Computed values

Zr6ZnSb2 (P-62m), (10-10) face, slab thickness = 13.2 Å
functional: HSE
remark: doubtful: it includes the strain energy of another functional's geometry
surface energy: 1.77 J/m²